AgAs₂ (space group P2₁/c), p-type conduction by r2SCAN + SOC (remark: The undoped crystal's own electrons and holes change the coefficient by 10 μV/K or more up to 10¹⁸ per cm³ at 600 K and up to 10¹⁹ at 900 K, and the second set's often at heavier doping and lower temperature too. Those values, of which some even have their sign reversed, hang on the gap, and on giving electrons and holes the same relaxation time. r2SCAN usually makes a gap too narrow. HSE06 gives these bands a gap of 0.95 eV) => Seebeck coefficient S at T = 300 K and doping concentration 1e+18 cm⁻³ 430 uV/K, Seebeck coefficient S at T = 300 K and doping concentration 1e+19 cm⁻³ 245 uV/K, Seebeck coefficient S at T = 300 K and doping concentration 1e+20 cm⁻³ 140 uV/K, Seebeck coefficient S at T = 300 K and doping concentration 1e+21 cm⁻³ 56 uV/K
Ba₂OTe (space group P4/nmm), n-type carriers by r2SCAN + SOC => Seebeck coefficient S at T = 300 K and doping concentration 1e+18 cm⁻³ -388 uV/K, Seebeck coefficient S at T = 300 K and doping concentration 1e+19 cm⁻³ -199 uV/K, Seebeck coefficient S at T = 300 K and doping concentration 1e+20 cm⁻³ -62 uV/K